Simulation summary

DD-PBE0 on HSE06 geometries predicts that the Al–Al complex (Al_Sn–Al_Sn) in rutile SnO2 in P4_2/mnm (charge -1, spin 1/2, about Cs symmetry, nucleus: Al with 6 O at 1.89 to 2.11 Å, part of the defect, 2.11 Å from the atom with the most spin) has a quadrupole coupling constant CQ(²⁷Al) of -3.49 MHz and a spin-up minus spin-down electron count in the atom's Voronoi cell of -0.007 electrons.

PBEsol gives layered hexagonal Al0.75Sc0.25N kept flat, O substituting on 6.25% of the anion sites, with vacancies on 2.08% of the cation sites compensating (εxx = εyy = +1% referred to the wurtzite phase's (0001) plane, one SQS realization, Al35Sc12N45O3) (remark: not checked against measurements) an energy difference from the wurtzite film, E − E_film(wurtzite) of 180.9 meV per formula unit.